DFT results

AsAlNSb (R3m) was studied in PET-MAD-S 1.6 (machine-learned potential), where its minimum optical phonon frequency ω<sub>min</sub> at the Γ point (imaginary modes negative) equals -270.6 cm-1. Within r2SCAN, CuTe (cupric telluride) (P6<sub>3</sub>/mmc) is found to have a density ρ of 6.362 g/cm^3, a mean nearest-neighbour distance of 2.533 angstrom, a unit-cell parameter a of 4.282 angstrom, a cell parameter along the c axis of 18.85 angstrom and an average distance from the Te site to the atoms in its nearest-neighbour shell of 2.589 angstrom. In experiments on CuTe (orthorhombic, Pmmn), the density is 7.09 g/cm³ (298 K). Sc<sub>2</sub>TaVO<sub>8</sub> (I-4) was studied in r2SCAN+D3(BJ), where its volume equals 10.6 Å³ per atom. Within SevenNet-l3i5 (machine-learned potential), InGaNAs (P3m1) is found to have a minimum optical phonon frequency ω<sub>min</sub> at the Γ point (imaginary modes negative) of 63.04 cm-1. PbSnSe<sub>2</sub> (R-3m) (+2.4% [11-20] uniaxial strain) was studied in PBEsol, where its computed E<sub>g</sub> equals 0.00 eV. Pd3AgCoIn (P3m1) was studied in MACE-MPA-0 (machine-learned potential), where its elastic stiffness c11 equals 195.0 GPa, its elastic stiffness c12 equals 108.3 GPa, its elastic stiffness c13 equals 79.62 GPa, its elastic stiffness c33 equals 205.9 GPa and its elastic stiffness c44 equals 16.77 GPa. In5Al3N8 (P3m1) (-1.6% biaxial strain in the (0001) plane) was studied in PET-OMat-S (machine-learned potential), where its E<sub>strained</sub> − E<sub>unstrained</sub> equals 6.340 meV atom⁻¹ and its mean in-plane normal stress in the tension-positive convention equals -4.688 GPa. Within PBE, MgZnO<sub>2</sub> (Pm) ((001)-plane biaxial strain: -0.75%) is found to have a longest Mg–neighbour distance in the first coordination sphere of 1.998 angstrom and a lattice strain Δd/d<sub>0</sub> of the (001) planes of 0.763 %.